Computed values

* glassy InGaZnO$_{4}$, O atom (bonded to 2 In and 1 Zn; 3.17 Å from the defect) at an O vacancy (charge 0; the missing O was bonded to 1 In, 1 Ga and 1 Zn; nearest metals Zn at 1.6 Å, Ga at 1.9 Å, In at 1.9 Å, Ga at 2.6 Å and Ga at 3.0 Å): DFT (r2SCAN) (remark: not checked against measurements; a learned potential made the glass; with the core hole its sign may differ) initial-state chemical shift of the O 1s binding energy from its mean in the defect-free film -0.38 eV, initial-state O 1s core-level binding energy shift relative to the same atom in the defect-free structure -0.10 eV